Computed values

HSE06, as a correction to r²SCAN+rVV10 gives the (102) facet of Ag2HgSiTe4 (space group I-4) (remark: a learned potential puts a cut that couldn't be used 0.07 J/m² lower) a HSE06 depth of the valence band maximum below the vacuum level of 5.51 eV and a hybrid-functional (HSE06) electron affinity at the most stable facet of 4.35 eV. r²SCAN+rVV10 gives Rh3Te4 (rhodium telluride) (space group C2/m) an incompressibility of 98 GPa. r2SCAN gives the (130) facet of intermetallic LaPdCd2 (space group Cmcm) a surface energy γ of 1.01 J/m2. r2SCAN gives the (130) facet of CrB-type NiB (no spin) a work function φ of 5.32 eV. HSE06 gives Ca2Sb2O5 (space group P21/m) a magnetic moment of 0.00 μB/atom. r²SCAN+rVV10 predicts that Cu4Sn7S16 (space group R3m) has a cell volume per atom of 20.8 Å³ per atom. r²SCAN+rVV10 predicts that MgCd5P2Cl6 (space group P-3m1) has a ρ of 4.11 g/cc, an energy relative to competing phases of 13 meV atom⁻¹ and a cohesive energy Ec of 2.81 eV atom⁻¹. r²SCAN+rVV10 gives the (0001) facet of Ca3SnSe4 (calcium tin selenide) (space group R-3m) an ionization energy of 5.20 eV. r2SCAN predicts that the (112) surface of YS2 (space group P21/c) has an ionization energy of 4.91 eV. r2SCAN gives the (311) facet of Dy2Rh6B (dysprosium rhodium boride) (space group Fm-3m) a surface energy γ of 2.28 J/m2. r2SCAN predicts that KAsO3 (space group P-1) has an incompressibility of 23 GPa. r2SCAN gives Sr3Zn4Ge4 (strontium zinc germanide) (space group Immm) a theoretical electronic band gap of 0.00 eV.